First-principles data

Q: What does PBE0-D3(BJ) give for the gas-phase reaction RhCp(CO)(PEt3) → RhCp(CO) + PEt3?
A: The length of the Rh-P bond to the dissociating ligand before dissociation is 2.225 Å, the total Wiberg-Mayer bond order to the leaving ligand is 0.69, the relaxed stretching force constant of the bond being broken is 217 N/m, the net Bader charge on the leaving group in the reactant is 0.34 e and the ΔE_elec for dissociation into unrelaxed fragments is 288 kJ/mol.

Task: estimate the harmonic transition-state theory on optB88-vdW//rev-vdW-DF2 result for the reaction Ti(N(CH3)2)* → Ti* + N(CH3)2* on Si/Ti-terminated C54-TiSi2(131) (axes a < b < c) (remark: the same calculation in rev-vdW-DF2 missed its lab check on barriers).
Answer: 200 °C forward rate constant, log10(k/s⁻¹) 1.0, 300 °C forward rate constant, log10(k/s⁻¹) 3.0, 400 °C forward rate constant, log10(k/s⁻¹) 4.5 and 300 °C reverse rate constant per site at unit coverages, log10(k/s⁻¹) 7.7

Q: What does DFT (PBEsol) give for the band of the bend of OH bonded to Si (the higher in wavenumber of 2 such; one mode per cell) at the reacting site after the step O-HfCl3* + NH3 → O-HfCl2(NH2)* + HCl (earlier: HfCl4 binds at O-H and loses Cl as HCl) on α-cristobalite SiO2(101) surface with 4.9 single silanol groups per nm² (slab model with a cell area of 1.6 nm²) (remark: such values missed their lab check in r2SCAN+rVV10; the product may have lower forms)?
A: The harmonic frequency ω is 1192 cm⁻¹.

Task: estimate the DFT (PBEsol) result for the (31-42) twin in hcp Ru (remark: the same calculation in r2SCAN missed its lab check).
Answer: E_GB 2.206 J m⁻²

Q: What does RPBE give for O impurity in the Σ5 (001) twist GB of fcc Ir (solute coverage of one atom per 0.74 nm²) (remark: only its sign in r2SCAN was checked against measurements)?
A: The Rice-Wang strengthening energy per solute atom (positive = strengthening, negative = embrittling), solute left at its as-cleaved site is -2.03 eV.

Task: estimate the harmonic transition-state theory on optB88-vdW//rev-vdW-DF2 result for the elementary step SiIN(C(CH3)(NCH(CH3)2))(CH(CH3)2)* → SiN(C(CH3)(NCH(CH3)2))(CH(CH3)2)* + I* over CoSi2(111) with Si termination (remark: the same calculation in rev-vdW-DF2 missed its lab check on barriers).
Answer: 200 °C forward rate constant, log10(k/s⁻¹) 5.1, 300 °C forward rate constant, log10(k/s⁻¹) 6.5, 400 °C forward rate constant, log10(k/s⁻¹) 7.5 and 300 °C reverse rate constant per site at unit coverages, log10(k/s⁻¹) 2.7

Q: What does r²SCAN+rVV10 give for a substitutional fluorine impurity at the oxygen site in alpha-stannous oxide?
A: The QTAIM charge of the F atom with the defect in the +1 charge state is -0.83 e.

Task: estimate the r²SCAN+rVV10 result for HfCl4 on TiN(111) covered by a full layer of F at the positions the next N atoms would take (not dissociated, surface concentration 1.08E14 cm-2) (remark: an idealized termination; at best metastable, as a reacted form is lower in r2SCAN+rVV10).
Answer: adsorbate net charge from Bader analysis 0.03 e and work function change upon adsorption 0.10 eV

Q: What does r2SCAN meta-GGA give for hydrogen at an interstitial site paired with a substitutional zirconium impurity at the hafnium site in m-hafnia (charge -1, C1 symmetry, local vibrational mode: the 2nd highest of 3)?
A: The mode kinetic energy fraction on the defect H is 0.98.

Task: estimate the DFT (PBEsol) result for the Al vacancy on Al-terminated θ-CuAl2(110) (most stable of the surface-atom displacements tried in the original surface cell) (remark: the same calculation in r2SCAN missed its lab check on pure metals' adatoms; the path runs obliquely to this direction).
Answer: E_m∥, migration barrier in the [1-11] direction 0.75 eV, Q_∥ (E_f + E_m) for diffusion parallel to [1-11], stoichiometric crystal at 300 °C 1.27 eV, migration barrier across [1-11] 0.76 eV and diffusion activation energy Q = E_f + E_m across [1-11], stoichiometric crystal at 300 °C 1.28 eV

Q: What does transition-state theory on optB88-vdW//r²SCAN+rVV10 give for the reaction O-H* + Ru(tmm)(CO)3 → O-Ru(CO)3(tmm·H)* (Ru(tmm)(CO)3 = tricarbonyl(trimethylenemethane)ruthenium) at a full inhibitor layer of (dimethylamino)trimethylsilane (bound by SiMe3(NMe2) + H* → SiC3H9* + C2H7N; 2.7 per nm²), less one molecule per cell, on amorphous Al2O3 with 7.2 OH/nm² (supercell area 1.11 nm², p_gas = 10 Pa) (remark: not checked against measurements; one patch of a glass that a learned potential made; the product can fall back, so it assumes a further step that takes 1 s; the slab has a lower form; with estimated vibrations)?
A: The common logarithm of the net per-site reaction rate in s⁻¹ at 150 °C, competition from other reactions ignored is -6.5, the common logarithm of the net per-site reaction rate in s⁻¹ at 250 °C, competition from other reactions ignored is -7.9 and the common logarithm of the net per-site reaction rate in s⁻¹ at 350 °C, competition from other reactions ignored is -8.9.

Q: What does HSE06-D3(BJ)//r²SCAN+rVV10 give for the etch step (*O)(*Si)(*SiCl)SiCl + HCl(g) → (*Si)(*SiCl)SiCl2···*OH (HCl adding across the Si-O back bond; O inserted in one of its back bonds) on chlorine-passivated Si(100)-2×1 surface with one chlorine atom on each dimer atom (lateral cell size: 1.18 nm²) (remark: not checked against measurements)?
A: The ΔE_ads prior to reaction (< 0 when bound) is -0.17 eV, the E_rxn (product minus isolated reactants) is 1.09 eV and the reaction energy at the most favourable site found (product relative to separated reactants) is 0.92 eV.

Q: What does LAK ΔSCF on r²SCAN geometries give for an N atom (bonded to 6 Ti at 2.09 to 2.15 Å; 3.0 Å from the defect's centre; 2.1 Å into the electrode from the electrode's outer plane) at an N vacancy (4.2 Å into the electrode from the electrode's outer plane) in a stack of TiN(001)–amorphous HfO2–TiN(001) junction (remark: atoms' shifts narrowly missed their lab check; one small model of the interface; the stack has a lower, rebuilt form)?
A: The N 1s core-level shift relative to the same atom in the defect-free structure is 0.06 eV.

Task: estimate the harmonic transition-state theory on RPBE//rev-vdW-DF2 result for the elementary step NH3* + O* → NH2* + OH* on W(110) (remark: a lower minimum lies just before the saddle).
Answer: 200 °C forward rate constant per site at unit coverages, log10(k/s⁻¹) 1.5, 300 °C forward rate constant per site at unit coverages, log10(k/s⁻¹) 3.4 and 400 °C forward rate constant per site at unit coverages, log10(k/s⁻¹) 4.7

Q: What does r²SCAN ΔSCF give for an In atom (neighbours O at 2.05, 2.07, 2.10, 2.13 and 2.22 Å; nearest metal Zn at 3.10 Å) in low-density amorphous InGaZnO4 (4.75 g/cm³) (pristine, quenched model 4) (remark: not checked against measurements; a learned potential made the glass)?
A: The In 3d core-level shift (CLS) from the mean In binding energy in the pristine film is -0.24 eV.

Q: What does r²SCAN+rVV10 give for one He atom in SiBCN glass (H atomic fraction 8%, model stoichiometry Si28B24N54C8H10) (transition-state structure in a ring of 4 Si, 3 B and 7 N atoms at the bottleneck of a single cell, with a closest contact of 2.16 Å (He–N), centered 2.01 Å from the nearest atom in the unperturbed amorphous network) (remark: the glass is a bond-switching model)?
A: The highest harmonic frequency from the guest-only partial Hessian is 710 cm⁻¹ and the ω_harm of the guest (2nd highest mode, fixed host) is 440 cm⁻¹.

Task: estimate the r2SCAN meta-GGA result for N on O's site next to N on O's site in Cu2O (Pn-3m) (charge -1, D2d symmetry, local vibrational mode: the 2nd highest of 3, 2-fold degenerate).
Answer: kinetic energy distribution (KED) fraction for one of the two N atoms in the defect 0.68, E_kin(atom)/E_kin(mode) for the other of the two N atoms in the defect 0.10, maximum kinetic energy distribution (KED) fraction among the 4 copper atoms 1.80 Å from the defect's nitrogen 0.05, 2nd highest kinetic energy distribution (KED) fraction among the 4 copper atoms 1.80 Å from the defect's nitrogen 0.04, squared amplitude of the normalised mass-weighted eigenvector on a Cu atom 1.80 Å from the defect N, 3rd largest of 4 such values 0.03 and 4th highest kinetic energy distribution (KED) fraction among the 4 copper atoms 1.80 Å from the defect's nitrogen 0.03

Task: estimate the r²SCAN ΔSCF on r²SCAN+rVV10 geometries result for a surface Ge atom (bonded to 3 Ge, and to O of the adsorbate; 0.5 Å below the adsorbate-free surface's top heavy atom) beside intact adsorbed MoO2Cl2 on pristine p(2×2)-reconstructed Ge(100) with buckled dimers (surface coverage 0.78 nm⁻²) (remark: its lab check passed, but had no case like this; a 3p hole stands in for the 3d one).
Answer: Ge 3d5/2 binding energy (referenced to the vacuum level of the adsorbate-free surface, calibrated to one measured line) 34.19 eV, Ge 3d5/2 binding energy shift relative to the substrate peak 0.39 eV, initial-state part of BE(Ge 3d5/2) − BE(substrate Ge 3d5/2) 0.30 eV and screening component of the substrate-referenced germanium 3d5/2 binding-energy shift 0.09 eV

Task: estimate the HSE06-D3(BJ)//r²SCAN+rVV10 result for the reaction [C2H3O2]* + Hf(OiPr)4 → OiPr* + [C2H3O2]Hf(OiPr)3 (Hf(OiPr)4 = tetraisopropoxohafnium) at a full inhibitor layer of acetic acid (bound by AcOH + NH2* → C2H3O2* + NH3; 4.3 per nm²), less one molecule per cell, on a-Si3N4 with 4.3 NH2/nm² and 4.3 NH/nm² (1.16 nm² periodic slab model) (remark: not checked against measurements; from a constrained structure, not a true saddle; its edge-sharing tetrahedra may be unusually reactive; one patch of a glass that a learned potential made; the slab has a lower form).
Answer: energy of the transition state with respect to the separated reactants 0.84 eV

Task: estimate the rev-vdW-DF2 result for an ordered monolayer of the sulfonic acid C18H38O3S (R-SO3H → RSO3* + H*, R = octadecyl, H* on a surface anion) on bare anatase TiO2(101) (3.45 molecules per nm², 2 per cell) (remark: this kind of calculation missed its lab check).
Answer: monolayer thickness (top atom of the uncoated surface to top atom of the molecules, excluding H) 16.6 Å

Q: What does ωB97X-D3(BJ) give for gaseous Nb(NtBu)F3⁺ (doublet, cation of: (tert-butylimido)trifluoroniobium)?
A: The interatomic distance d(Nb-N) is 1.830 Å, the shortest center-to-ligand Nb-F distance is 1.816 Å, the largest Nb–F separation between centre and ligand is 1.825 Å, the smallest angle between two Nb–F bonds at the same Nb atom is 107 deg, the largest F–Nb–F bond angle is 116 deg and the ∠F–Nb–N is 107 deg.

Task: estimate the PBE0-D3(BJ)//ωB97X-D3(BJ) result for the reactant complex of the gas-phase reaction MoO2Br2 + HOSiH2OSiH2OH → MoO2(OSiH2OSiH2OH)Br + HBr (singlet; second reactant: a molecular model of a pair of neighbouring silanols; surface modeled: silica) (remark: not checked against measurements).
Answer: H_rel (298 K, separated reactants as zero) -61.4 kJ/mol

Task: estimate the HSE06 on r²SCAN geometries result for a Ga atom (neighbours O at 1.84, 1.89, 1.90 and 1.90 Å; nearest metal Ga at 3.18 Å; 4.49 Å from the defect) at an O vacancy (charge +1; the missing O was bonded to 4 Ga; nearest metals Ga at 1.8 Å, Ga at 2.2 Å, Ga at 2.2 Å, Ga at 2.3 Å and Ga at 3.4 Å) in Ga2O3 (amorphous) (remark: not checked against measurements; a learned potential made the glass; this method's Ga and In couplings were 30 to 70% too small in two measured radicals; the isotropic part lacks core polarization; this form is never the stable one in HSE06).
Answer: isotropic hyperfine coupling a_iso of gallium-69 30.7 MHz, ⁶⁹Ga principal hyperfine coupling (smallest in magnitude) 29.1 MHz, intermediate-magnitude principal value of the ⁶⁹Ga hyperfine tensor 29.5 MHz and ⁶⁹Ga hyperfine principal value (largest in magnitude) 33.5 MHz

Q: What does HISS give for a Si dangling bond (backed by three Si, a centre of the Pb family) near the interface of SiO2/Si(001) (model 3) (0.9 angstroms inside the silicon from interface 1) (remark: one site in one model; the same calculation in HSE06 failed its lab check)?
A: The ε(+1/0) − E_VBM, Si is 0.08 eV and the ε(0/-1) − E_VBM, Si is 1.19 eV.